First-principles data

compound  space group  functional  result
Al2 Cu1 Ni2 Pd1  Amm2, no. 38  hybrid DFT (HSE06)  electronic DOS in a window of about ±0.2 eV centered on the Fermi energy 0.310 states/eV per atom
Al4 S1 Sb4 Zn1  R3m, no. 160  DFT (r2SCAN)  reciprocal of the direction-averaged inverse hole effective mass 0.233 m0